Computed values

formula	space group	system	theory	P displacement from the ideal lattice site [angstrom]
monoclinic HfO2	P21/c	P on Hf's site, charge +1, P relaxed off the site	r²SCAN	0.66